Simulation summary

Compound & Case & Functional & Remark & Result \\
\hline
ligand-dissociation step Ru(cyclo[CCHCHCHCH])(C₂H₅)(CO)₂* ⟶ Ru(C₂H₅)(CO)₂* + cyclo[CCHCHCHCH]* at the Ru(101̄5) surface & - & optB88-vdW//rev-vdW-DF2 & the same calculation in rev-vdW-DF2 missed its lab check & E_a from the adsorbed reactant 0.53 eV \\
the reaction Si2H6* → SiH3SiH2* + H* on Si-terminated tetragonal MoSi2(112) precovered with 7.3 O per nm² & 1.24 nm² cell & rev-vdW-DF2 & this method missed its lab check on clean surfaces' barriers; the surface itself rearranges; the layer rearranges into a lower form than its reference; the layer has a lower arrangement that the search missed; counts from the reactant's rearranged layer; may include a further rebuilding of the surface; a lower path may have been missed & E_a from the adsorbed reactant 0.41 eV; reverse activation barrier from the separately adsorbed products 1.21 eV \\
CCCCC* → CCCC* + C* on Si-terminated tetragonal WSi₂(112) & - & rev-vdW-DF2 & this method missed its lab check; the surface itself rearranges; the saddle has no imaginary mode on a rigid slab & E_a from the adsorbed reactant 1.78 eV \\
the reaction SiHOH* → SiOH* + H* on Ru/Si-terminated CsCl-type RuSi(110) & - & optB88-vdW//rev-vdW-DF2 & the same calculation in rev-vdW-DF2 missed its lab check & E_a from the adsorbed reactant 0.59 eV \\